Simulation summary

Formula, Space group, Method, Remark, Result
W-Co-Ni compound WCo₂Ni, "I4̄m2, No. 119", GGA-PBEsol, -, magnetic moment 0.2 μB/atom
Sm-Mn-Sn compound SmMn₂Sn₂, "I4/mmm, No. 139", GGA-PBEsol, -, average DOS within approximately ±0.2 eV of the Fermi level 2.718 states/eV per atom; near-E_F spin polarization 78.80 %; highest spin moment of any atom 5.678 μ_B
Na5PO4Te, P4/nmm, GGA-PBEsol, -, static relative permittivity 7
Ta-Pt compound Ta₂Pt, "I4/mmm, No. 139", GGA-PBEsol, without LO-TO splitting, ω_max(Γ) 179 cm⁻¹